Computed values

Formula  Space group  Theory  Volume [Å³/atom]
Cd5ZnO6  P31m, #157  PBEsol  15